First-principles data

Calculations on the reaction Ti(N(CH3)2)2* → Ti(N(CH3)2)* + N(CH3)2* on Si-terminated C49-TiSi2(021) (axes a < c < b) with rev-vdW-DF2 (remark: this method missed its lab check) yield an activation barrier from the adsorbed reactant of 0.35 eV. With LAK on r2SCAN geometries, we obtain for an O atom (bonded to 3 Zn; to 1 In and 3 Zn without the defect; 1.92 Å from the defect) at interstitial H (charge -1; as a hydroxyl; nearest metals Zn at 2.2 Å, In at 2.6 Å, Zn at 2.9 Å, In at 3.1 Å and In at 3.1 Å) in amorphous In-Zn oxide (In:Zn = 2:1) (remark: such values missed their lab check; a learned potential made the glass; the structure isn't a minimum in HSE06; it may ionize in a larger cell; metals trap two of the electrons, and in HSE06 such forms are almost never as stable as charge +1; includes a lasting rearrangement of the glass) a quadrupole coupling C_Q of ¹⁷O of 3.09 MHz. Calculations on B in an interstitial position in monoclinic hafnium oxide (charge -2, spin 1/2, about C1 symmetry, nucleus: Hf with 7 O at 2.12 to 2.34 Å and 1 B at 2.26 Å, 2.26 Å from the atom with the most spin) with PBEsol on HSE06 geometries (remark: hardly checked against measurements for such a metal; this charge is never the stable one; the orbital term is left out, and may be large; the isotropic part lacks core polarization) yield an isotropic ¹⁷⁷Hf hyperfine coupling a of 14.5 MHz and an axial ¹⁷⁷Hf hyperfine coupling b (A∥ = a + 2b) of 3.00 MHz. Calculations on the dissociation of adsorbed CH₃NCN into adsorbed CH₃N and CN on the Si-terminated CoSi₂(111) surface with harmonic transition-state theory on r2SCAN+rVV10//rev-vdW-DF2 (remark: the same calculation in rev-vdW-DF2 missed its lab check on barriers) yield a log10 of the forward rate constant in s⁻¹ (200 °C) of 2.5, a log10 of the forward rate constant in s⁻¹ (300 °C) of 4.2, a log10 of the forward rate constant in s⁻¹ (400 °C) of 5.4 and a log10 of the backward rate constant in s⁻¹ (300 °C, per site at unit coverages) of 7.6. Calculations on the gas-phase ion-pair formation e⁻ + ZnCl(OtBu) → Zn(OtBu)⁺ + Cl⁻ + e⁻ with PBE0-D3(BJ)//ωB97X-D3(BJ) (remark: not checked against measurements) yield a thermochemical threshold energy at 0 K of 8.89 eV. Calculations on N₂* → 2 N* on Mo(111) with harmonic transition-state theory on RPBE//rev-vdW-DF2 yield a log10 of the forward rate constant in s⁻¹ (200 °C) of 11.4, a log10 of the forward rate constant in s⁻¹ (300 °C) of 11.7, a log10 of the forward rate constant in s⁻¹ (400 °C) of 11.9, a log10 of the backward rate constant in s⁻¹ (300 °C, per site at unit coverages) of -3.3 and a log10 of the reaction probability per collision from the gas (300 °C) of -1.1. With ωB97M-V/C-PCM//B3LYP-D4, we obtain for water-induced Si–O bond scission in aqueous Si(OSiH₃)₃-OSiH₃ (a molecular model of SiO₂) (associative pathway in pure water, 3 extra explicit H2O) (remark: this method missed its lab check) a Gibbs energy barrier at 25 °C (largest rise from the reactants or any minimum reached first) of 97.5 kJ/mol and a log10 of the Eyring rate per bond in s⁻¹ (25 °C, in pure water) of -4.3. With rev-vdW-DF2, we obtain for AlH₂(N(CH₃)₃)* decomposition to AlH₂* and N(CH₃)₃* over Ru(0001) a Al-N distance in the transition state (breaking bond) of 3.21 Å, a magnitude of the transition state's imaginary frequency (rigid slab) of 93 cm-1, a net Bader charge on the adsorbate in the transition state of 0.78 e and a zero-point correction to the forward barrier of -0.08 eV. With scalar-relativistic r2SCAN, we obtain for an isolated pair of neutral N and Se atoms (lowest electronic state found, positive if the Se end is positive) a dipole moment (0.125 Å apart) of 1.05 D, a dipole moment (0.15 Å apart) of 0.80 D, a dipole moment (0.2 Å apart) of 0.38 D, a dipole moment (0.25 Å apart) of 0.14 D, a dipole moment (0.3 Å apart) of -3.26 D and a dipole moment (0.35 Å apart) of 0.74 D. Calculations on one Si dopant at a first-layer Pd lattice site of the Pd(100) slab with RPBE on rescaled rev-vdW-DF2 geometries (remark: the same calculation in rev-vdW-DF2 missed its lab check on pure metals) yield a substitution energy (Si taken from solid Si, Pd returned to solid Pd) of -2.19 eV and a segregation energy (from the like site 3.9 Å deep, negative if this site is favored) of -0.33 eV. Calculations on gaseous Mo(acac)2 (name: bis(acetylacetonato)molybdenum) with PBE0-D3(BJ)//ωB97X-D3(BJ) (remark: not checked against measurements; a ground state's spin is unsure) yield an adiabatic electron affinity (the anion is rearranged) of 0.57 eV and an anion vertical detachment energy (the anion is rearranged) of 1.58 eV. Calculations on FC6H4NH2 adsorbed on model SiOCH: methylated a-SiO₂, 2.8 Si-CH₃ nm⁻², 1.4 OH nm⁻² (supercell area of 1.45 nm²) with r2SCAN+rVV10 (remark: one patch of a glass that a learned potential made; the slab may have a lower form) yield a shortest distance from the molecule's N to the surface's H of 1.89 Å, a shortest distance from the molecule's H to the surface's O of 2.25 Å and a net Bader charge of the adsorbed molecule of 0.05 e. Calculations on gaseous MoCl3(OEt) (name: trichloro(ethoxo)molybdenum) with ωB97M-V//ωB97X-D3(BJ) yield a Mo 4d share of the extra electron's orbital in the relaxed anion of 68 %, a Cl 3p share of the extra electron's orbital in the relaxed anion of 21 %, a O 2p share of the extra electron's orbital in the relaxed anion of 5 %, a share of the extra electron's orbital in the relaxed anion that lies outside the free atoms' occupied shells of 5 % and a root-mean-square radius of the extra electron's orbital in the relaxed anion of 1.6 Å. With r2SCAN meta-GGA, we obtain for ZrTi2H4 (Fd-3m) (r2SCAN structure) (remark: its Fermi surface is small, so slight doping could change this greatly) a ballistic conductance per area (across the (001) plane) of 0.0296 ×10¹⁵ S/m², a ballistic conductance per area (across the (110) plane) of 0.0304 ×10¹⁵ S/m² and a ballistic conductance per area (across the (111) plane) of 0.0301 ×10¹⁵ S/m². With LDA on PBEsol geometries, we obtain for randomly placed Si atoms on Hf sites in hafnium nitride (Fm3̄m, #225) (Hf-site fraction 6%, overall site fraction 2.9/100) a density of states at the Fermi level of 0.29 states/(eV atom). Calculations on an O atom (neighbours Zn at 1.98 Å (which has 4 O), Zn at 2.11 Å (3 O), In at 2.13 Å (6 O), In at 2.16 Å (5 O); 2.82 Å from the defect) at an O vacancy (charge 0; the missing O was bonded to 2 In and 1 Zn; nearest metals Zn at 1.7 Å, In at 1.8 Å, In at 2.3 Å, Ga at 3.2 Å and Ga at 3.2 Å) in a-InGaZnO₄ (cooling rate 270 K/ps) with r2SCAN meta-GGA (remark: not checked against measurements; a learned potential made the glass; with the core hole its sign may differ) yield an initial-state O 1s binding-energy shift (relative to its element's mean in the defect-free film) of -0.21 eV and an initial-state O 1s binding-energy shift (relative to the same atom without the defect) of 0.33 eV. Calculations on (N, H) co-doped anatase TiO₂ (1 N_O + 1 H_i in 8 f.u.) (lowest-energy configuration found, relaxed to zero stress, space group Cm) with DD-PBE0 on r2SCAN+rVV10 geometries (remark: not checked against measurements) yield a theoretical band gap of 3.23 eV. With CCSD(T)//ωB97X-D3(BJ), we obtain for dissociative electron ionisation of an isolated RhF₂Cl molecule giving neutral RhFCl, F⁺ and 2 outgoing electrons (remark: not checked against measurements) a thermochemical threshold energy at 0 K of 20.22 eV. Calculations on an isolated pair of neutral Mg and Rb atoms (lowest electronic state found, spin-unrestricted) with scalar-relativistic r2SCAN yield an expectation value of S² (3 Å apart) of 0.77, an expectation value of S² (3.25 Å apart) of 0.77 and an expectation value of S² (3.5 Å apart) of 0.77. With rev-vdW-DF2, we obtain for adsorbed CH₃N(CH)CH₃ on Al/Ni-terminated NiAl(110) (remark: this method missed its lab check) a formation energy (against CH4(g), NH3(g) and H2(g)) of 2.92 eV. Calculations on Sb incorporated on the Al sublattice in α-alumina (R3̄c, #167) (charge -1, spin 1/2, about C3 symmetry, nucleus: O with 3 Al at 1.80 to 1.90 Å, 2.61 Å from the atom with the most spin, mean of 3 alike) with HSE06 hybrid DFT yield a principal ¹⁷O hyperfine value (smallest in size) of -40.8 MHz, a principal ¹⁷O hyperfine value (middle in size) of -40.9 MHz, a principal ¹⁷O hyperfine value (largest in size) of -62.6 MHz and a core-polarization part of the isotropic ¹⁷O hyperfine coupling of 5.16 MHz. Calculations on the aqueous oxidation of the Si-Si bond of SiF-Si at a corner of a ten-atom cage cut from silicon and capped with H, as on a (111) face (a cluster model of silicon) by H2O2 (3 extra explicit H2O, [etchant] = 1 M, multistep oxidation pathway) with ωB97M-V/SMD//B3LYP-D4 (remark: this method missed its lab check) yield an electronic energy of the reactant complex relative to the separated reactants of -23.2 kJ/mol, an electronic energy of the first transition state relative to the separated reactants (Si-O forms and H transfer) of 17.1 kJ/mol, an electronic energy of the intermediate relative to the separated reactants (adduct) of 16.2 kJ/mol, an electronic energy of the second transition state relative to the separated reactants (Si-O forms, Si-Si breaks, O-O breaks and 2 H transfers) of 32.3 kJ/mol and an electronic energy of the product complex relative to the separated reactants of -532.4 kJ/mol. With HSE06 hybrid DFT, we obtain for h-BN (monolayer, free-standing), defect: Sn_N (remark: depends on the cell's size; not checked against measurements) a formation energy when neutral (from α-Sn and N2 gas) of 8.62 eV. With r2SCAN+rVV10, we obtain for (0001)-oriented wurtzite-type Al₀.₆₇Sc₀.₃₃N between Ru(0001) electrodes at zero bias (8 cation planes thick, ordered alloy with zigzag chains of the rarer cation, hcp Ru strained to fit the film, abrupt single-domain model, planes counted from the interface that the polarization points away from) (remark: not checked against measurements) an out-of-plane polar cation-anion offset in cation plane 1 of 0.51 Å, an out-of-plane polar cation-anion offset in cation plane 2 of 0.51 Å, an out-of-plane polar cation-anion offset in cation plane 3 of 0.51 Å, an out-of-plane polar cation-anion offset in cation plane 4 of 0.52 Å, an out-of-plane polar cation-anion offset in cation plane 5 of 0.52 Å and an out-of-plane polar cation-anion offset in cation plane 6 of 0.51 Å.